Simulation summary

r²SCAN predicts that a Ga atom (bonded to 4 O; 3.45 Å from the defect) at an O vacancy holding one H (charge -1; as H on metal; the missing O was bonded to 3 Ga; nearest metals Ga at 1.6 Å, Ga at 1.7 Å, Ga at 2.1 Å, Ga at 3.4 Å and Ga at 3.5 Å) in amorphous mixed oxide of indium, gallium and zinc in the atomic proportions 1:4:1 (remark: such values missed their lab check; a learned potential made the glass; metals trap two of the electrons, and in HSE06 such forms are almost never as stable as charge +1; the sign means little, as η is near 1) has a ⁷¹Ga QCC (C_Q) of 9.4 MHz and a quadrupolar asymmetry of 0.96.
r²SCAN gives a Ga atom (bonded to 4 O at 1.81 to 1.92 Å) in amorphous Ga-Zn mixed oxide with a molar Ga-to-Zn ratio of 5:1 (defect-free quenched configuration #6) (remark: such values missed their lab check; a learned potential made the glass) a ⁷¹Ga QCC (C_Q) of -20.8 MHz and a quadrupolar asymmetry of 0.68.